We ran Boltzmann equation in r2SCAN on CdAl4Sb4S in R3m and found that its r2SCAN BTE coherent share of κ_lat at 300 K is 0.47 %, its max-to-min anisotropy ratio of the phonon thermal conductivity at 300 K from r²SCAN BTE calculations is 1.90, its minimum over directions of the lattice thermal conductivity κ_l at 300 K from r2SCAN Boltzmann transport is 7.91 W m⁻¹ K⁻¹, its mean ratio of phonon line width to phonon frequency at 300 K (DFT-BTE, r2SCAN) is 0.65 % and its average lattice thermal conductivity at 300 K (r2SCAN) is 12.66 W m⁻¹ K⁻¹.
When YBi3Te6 in R3m is calculated with Boltzmann equation in r2SCAN+rVV10, the r2SCAN BTE coherent share of κ_lat at 300 K is 7.64 %, the mean ratio of phonon line width to phonon frequency at 300 K (DFT-BTE, r2SCAN) is 1.96 % and the average κ_L at 300 K (BTE, r2SCAN) is 1.44 W m⁻¹ K⁻¹.
When Ba3W2O9 in R-3c is calculated with Boltzmann equation in r2SCAN, the r2SCAN BTE coherent share of κ_lat at 300 K is 24.64 %, the max-to-min anisotropy ratio of the phonon thermal conductivity at 300 K from r²SCAN BTE calculations is 1.27, the minimum over directions of the lattice thermal conductivity κ_l at 300 K from r2SCAN Boltzmann transport is 1.32 W m⁻¹ K⁻¹, the mean ratio of phonon line width to phonon frequency at 300 K (DFT-BTE, r2SCAN) is 3.94 % and the average κ_L at 300 K (BTE, r2SCAN) is 1.44 W m⁻¹ K⁻¹.
When scheelite-type calcium tungsten oxide is calculated with Boltzmann equation in r2SCAN, the r2SCAN BTE coherent share of κ_lat at 300 K is 12.77 %, the max-to-min anisotropy ratio of the phonon thermal conductivity at 300 K from r²SCAN BTE calculations is 1.10, the minimum over directions of the lattice thermal conductivity κ_l at 300 K from r2SCAN Boltzmann transport is 2.66 W m⁻¹ K⁻¹, the mean ratio of phonon line width to phonon frequency at 300 K (DFT-BTE, r2SCAN) is 2.76 % and the average lattice thermal conductivity at 300 K (r2SCAN) is 2.8 W m⁻¹ K⁻¹. In experiments on it, the thermal conductivity is 4.6 W/(m K) (single crystal).
We ran Boltzmann equation in r2SCAN+rVV10 on 2H-MoS2 in P63/mmc and found that its r2SCAN BTE coherent share of κ_lat at 300 K is 0.06 %, its max-to-min anisotropy ratio of the phonon thermal conductivity at 300 K from r²SCAN BTE calculations is 23.00, its minimum over directions of the lattice thermal conductivity κ_l at 300 K from r2SCAN Boltzmann transport is 4.33 W m⁻¹ K⁻¹, its mean ratio of phonon line width to phonon frequency at 300 K (DFT-BTE, r2SCAN) is 0.19 %, its average κ_L at 300 K (BTE, r2SCAN) is 67.82 W m⁻¹ K⁻¹ and its mean phonon thermal conductivity κ_ph at 300 K and 20 nm grain size calculated using r2SCAN with van der Waals corrections is 9.82 W m⁻¹ K⁻¹. When it is measured, the thermal conductivity is 52 W/(m K) (298 K, few-layer).
We ran Boltzmann equation in r2SCAN+rVV10 on KAlSb4 in Pnma and found that its r2SCAN BTE coherent share of κ_lat at 300 K is 5.00 %, its max-to-min anisotropy ratio of the phonon thermal conductivity at 300 K from r²SCAN BTE calculations is 4.17, its minimum over directions of the lattice thermal conductivity κ_l at 300 K from r2SCAN Boltzmann transport is 0.79 W m⁻¹ K⁻¹, its mean ratio of phonon line width to phonon frequency at 300 K (DFT-BTE, r2SCAN) is 1.40 % and its average κ_L at 300 K (BTE, r2SCAN) is 1.64 W m⁻¹ K⁻¹.
We ran Boltzmann equation in r2SCAN on ScAlCO in P63mc and found that its r2SCAN BTE coherent share of κ_lat at 300 K is 0.60 %, its max-to-min anisotropy ratio of the phonon thermal conductivity at 300 K from r²SCAN BTE calculations is 1.17, its minimum over directions of the lattice thermal conductivity κ_l at 300 K from r2SCAN Boltzmann transport is 23.79 W m⁻¹ K⁻¹, its mean ratio of phonon line width to phonon frequency at 300 K (DFT-BTE, r2SCAN) is 0.93 %, its average κ_L at 300 K (BTE, r2SCAN) is 26.41 W m⁻¹ K⁻¹ and its direction-averaged κ_L (r2SCAN, 300 K, 20 nm grains) is 8.65 W m⁻¹ K⁻¹.
We ran Boltzmann equation in r2SCAN on orthorhombic chromium orthovanadate and found that its r2SCAN BTE coherent share of κ_lat at 300 K is 0.80 % and its mean ratio of phonon line width to phonon frequency at 300 K (DFT-BTE, r2SCAN) is 0.65 %.
We ran Boltzmann equation in r2SCAN on MgSiSbP in I212121 and found that its r2SCAN BTE coherent share of κ_lat at 300 K is 0.94 %, its max-to-min anisotropy ratio of the phonon thermal conductivity at 300 K from r²SCAN BTE calculations is 1.27, its minimum over directions of the lattice thermal conductivity κ_l at 300 K from r2SCAN Boltzmann transport is 8.75 W m⁻¹ K⁻¹, its mean ratio of phonon line width to phonon frequency at 300 K (DFT-BTE, r2SCAN) is 0.81 % and its average lattice thermal conductivity at 300 K (r2SCAN) is 9.88 W m⁻¹ K⁻¹.
When inverse spinel magnesium orthostannate in Imma is calculated with Boltzmann equation in r2SCAN, the r2SCAN BTE coherent share of κ_lat at 300 K is 1.57 %, the max-to-min anisotropy ratio of the phonon thermal conductivity at 300 K from r²SCAN BTE calculations is 1.40, the minimum over directions of the lattice thermal conductivity κ_l at 300 K from r2SCAN Boltzmann transport is 20.77 W m⁻¹ K⁻¹, the mean ratio of phonon line width to phonon frequency at 300 K (DFT-BTE, r2SCAN) is 0.85 % and the average lattice thermal conductivity at 300 K (r2SCAN) is 23.84 W m⁻¹ K⁻¹.
When lithium scandate in R-3m is calculated with Boltzmann equation in r2SCAN, the r2SCAN BTE coherent share of κ_lat at 300 K is 10.00 %, the max-to-min anisotropy ratio of the phonon thermal conductivity at 300 K from r²SCAN BTE calculations is 1.65, the minimum over directions of the lattice thermal conductivity κ_l at 300 K from r2SCAN Boltzmann transport is 3.65 W m⁻¹ K⁻¹, the mean ratio of phonon line width to phonon frequency at 300 K (DFT-BTE, r2SCAN) is 6.90 %, the average κ_L at 300 K (BTE, r2SCAN) is 5.24 W m⁻¹ K⁻¹ and the direction-averaged κ_L (r2SCAN, 300 K, 20 nm grains) is 3.5 W m⁻¹ K⁻¹.
When cubic aluminum arsenide is calculated with Boltzmann equation in r2SCAN, the r2SCAN BTE coherent share of κ_lat at 300 K is 0.32 %, the max-to-min anisotropy ratio of the phonon thermal conductivity at 300 K from r²SCAN BTE calculations is 1.00, the minimum over directions of the lattice thermal conductivity κ_l at 300 K from r2SCAN Boltzmann transport is 101.92 W m⁻¹ K⁻¹, the mean ratio of phonon line width to phonon frequency at 300 K (DFT-BTE, r2SCAN) is 0.28 % and the average κ_L at 300 K (BTE, r2SCAN) is 101.92 W m⁻¹ K⁻¹. As measured, AlAs (F-43m) has a thermal conductivity of 0.8 W/(cm K) (zincblende).
We ran Boltzmann equation in r2SCAN on barium dititanate in Pnma and found that its r2SCAN BTE coherent share of κ_lat at 300 K is 13.63 %, its max-to-min anisotropy ratio of the phonon thermal conductivity at 300 K from r²SCAN BTE calculations is 2.00, its lowest directional κ_L at 300 K (r2SCAN) is 2.67 W m⁻¹ K⁻¹, its mean ratio of phonon line width to phonon frequency at 300 K (DFT-BTE, r2SCAN) is 2.48 % and its average κ_L at 300 K (BTE, r2SCAN) is 3.85 W m⁻¹ K⁻¹. Measurements on BaTi2O5 (C2) find a thermal conductivity of 0.0302 W/(cm K) (328.3 K).
We ran Boltzmann equation in r2SCAN on GaAl2N3 in Cm and found that its r2SCAN BTE coherent share of κ_lat at 300 K is 0.10 %, its max-to-min anisotropy ratio of the phonon thermal conductivity at 300 K from r²SCAN BTE calculations is 1.48, its minimum over directions of the lattice thermal conductivity κ_l at 300 K from r2SCAN Boltzmann transport is 105.78 W m⁻¹ K⁻¹, its mean ratio of phonon line width to phonon frequency at 300 K (DFT-BTE, r2SCAN) is 0.27 % and its average lattice thermal conductivity at 300 K (r2SCAN) is 129.26 W m⁻¹ K⁻¹.
We ran Boltzmann equation in r2SCAN on AgCuZnGeTe4 in I-4 and found that its r2SCAN BTE coherent share of κ_lat at 300 K is 2.35 % and its mean ratio of phonon line width to phonon frequency at 300 K (DFT-BTE, r2SCAN) is 2.06 %.
When Rb3Ag3P2 in R-3m is calculated with Boltzmann equation in r2SCAN+rVV10, the r2SCAN BTE coherent share of κ_lat at 300 K is 11.26 %, the max-to-min anisotropy ratio of the phonon thermal conductivity at 300 K from r²SCAN BTE calculations is 1.10, the minimum over directions of the lattice thermal conductivity κ_l at 300 K from r2SCAN Boltzmann transport is 0.84 W m⁻¹ K⁻¹, the mean ratio of phonon line width to phonon frequency at 300 K (DFT-BTE, r2SCAN) is 2.91 % and the average κ_L at 300 K (BTE, r2SCAN) is 0.90 W m⁻¹ K⁻¹.